First-principles data

Within PBEsol, a Sb substitutional on P (Sb_P) in LiPF6 [R-3, rhombohedral] (substitution level 1/4) (remark: doubtful: two programs disagree under PBEsol) is found to have a ΔE_sub of 2.01 eV. An Y substitutional on Zr (Y_Zr) in C15 ZrZn2 [Fd-3m, cubic] (substitution level 1/8) was studied in PET-MAD-S 1.6 (machine-learned potential), where its ΔE_sub equals 0.17 eV. Within PBEsol, a Si substitutional on Ga (Si_Ga) in ThGa2 [P6/mmm, hexagonal] (-0.75% biaxial strain in the (0001) plane, 1/16 doping) is found to have a ΔE_sub of 0.08 eV. Within PET-MAD-S 1.6 (machine-learned potential), a Sb substitutional on Sn (Sb_Sn) in SnPtS2Se2 [Pm, monoclinic] (substitution level 1/4) (remark: doubtful: it includes the strain energy of another functional's geometry) is found to have a ΔE_sub of 0.97 eV.